Calculated properties

At the PET-MAD (a learned potential, unrelaxed) level, Ga substituting for Si in plane 3 (site 1, 4 Si neighbors) at the a-Ti0.50Si0.50/Si interface, wide sample 6 shows a segregation energy from the bulk of 0.0584 eV. According to r2SCAN (VASP, relaxed), a-Ti0.50Si0.50/Si interface model 22 with B_Si in plane 3 (site 1, 4 Si in the first shell) has a segregation energy from the bulk of -0.343 eV, a shift of the electron barrier of 0.612 eV and a volume added by the dopant of -9.76 Å³. At the PET-MAD (a learned potential, unrelaxed) level, In for Si in plane 1 (site 1, with 3 Ti and 4 Si as neighbours) at a contact of amorphous Ti0.50Si0.50 on Si, wide sample 8 shows a segregation energy from the bulk of -0.361 eV. According to HSE06+SOC, As for Si in plane 4 (site 2, with 4 Si as neighbours) at a contact of amorphous Ti0.50Si0.50 on Si, sample 11 has a segregation energy from the bulk of -0.49 eV and a shift of the electron barrier of -0.479 eV. At the r2SCAN (VASP, relaxed) level, S_Si at the a-Ti0.50(Si,Ge)0.50/Si0.5Ge0.5 interface (layer 1, site 6, neighbors: 3 Ti + 3 Si, wide sample 2) shows a segregation energy from the bulk of -2.74 eV, a shift of the electron barrier of -0.0404 eV and a volume added by the dopant of 12.6 Å³. At the r2SCAN (VASP, relaxed, k points: 3) level, the in-film S-on-Si substitution with 5 Ti and 1 Si neighbours at the a-Ti0.50Si0.50-on-Si contact (site 2, wide sample 8) shows a segregation energy from the bulk of -3.17 eV, a shift of the electron barrier of 0.00578 eV and a volume added by the dopant of 2.45 Å³. According to HSE06+SOC, the a-Ti0.50(Si,Ge)0.50/Si0.5Ge0.5 interface (wide sample 8) with B in a cavity of the amorphous film (site 1, no adjacent atoms) has a segregation energy from the bulk of -0.148 eV and a shift of the electron barrier of -0.101 eV. According to HSE06+SOC, Si0.5Ge0.5 contacted by an amorphous Ti0.33(Si,Ge)0.67 film containing arsenic on germanium site 5 (adjacent to 3 Ti, 2 Ge and 1 Si, sample 4) has a segregation energy from the bulk of -1.31 eV and a shift of the electron barrier of -0.0712 eV. According to PET-MAD (a learned potential, unrelaxed), Si0.5Ge0.5 contacted by an amorphous Ti0.50(Si,Ge)0.50 film containing gallium on germanium site 3 (adjacent to 4 Ti, 2 Ge and 1 Si, sample 4) has a segregation energy from the bulk of -0.0195 eV. According to PET-MAD (a learned potential, unrelaxed), the Sb-for-Si substitution in layer 3 of a-Ti0.50(Si,Ge)0.50/Si0.5Ge0.5 interface sample 7 (site 1, NN: 3 Ge + 1 Si) has a segregation energy from the bulk of -0.099 eV. At the PET-MAD (a learned potential, unrelaxed) level, As for Ge in plane 2 (site 2, with 4 Ge as neighbours) at a contact of amorphous Ti0.50Ge0.50 on Ge, sample 1 shows a segregation energy from the bulk of -0.214 eV. At the PET-MAD (a learned potential, unrelaxed) level, a-Zr0.50Si0.50/Si interface model 1 with As_Si in plane 3 (site 1, 4 Si in the first shell) shows a segregation energy from the bulk of -0.301 eV.